LDA gives K2 Pb1 Sb2 Sn1 (space group P3m1) an elastic constant C33 of 31.64 GPa, an elastic constant C44 of 15.90 GPa, a Poisson's ratio (Hill average) of 0.250, a longitudinal speed of sound in a polycrystal of 2.936 km/s, a transverse speed of sound in a polycrystal of 1.695 km/s and an elastic Debye temperature of 172.1 K.

PBEsol predicts that KGeSb (space group P63mc) has an elastic constant C33 of 43.27 GPa, an elastic constant C44 of 15.06 GPa, a Poisson's ratio (Hill average) of 0.242, a longitudinal speed of sound in a polycrystal of 3.535 km/s, a transverse speed of sound in a polycrystal of 2.063 km/s and an elastic Debye temperature of 216.0 K.